Simulation summary

Si interstitial near the SiO$_2$/Si$_3$N$_4$ interface, 2.3 Å deep in a-Si$_3$N$_4$ from interface 1, 2 N bonded in charge state +2, 1 N + 3 Si bonded in charge state -2 by DFT-HSE06 (remark: one site in one model; the glass itself may hold the carrier; its rebonding leaves an atom further out short of a bond; not converged with the cell's size; this method missed its lab check) → trap energy E$_T$ − E$_V$ for the +2/+1 transition, with respect to the a-Si$_3$N$_4$ valence band 0.85 eV, E$_C$ − E$_t$ (+2/+1, a-Si$_3$N$_4$) 3.59 eV, trap energy E$_T$ − E$_V$ for the +2/+1 transition, with respect to the a-SiO$_2$ valence band 3.27 eV, E$_C$ − E$_t$ (+2/+1, a-SiO$_2$) 4.20 eV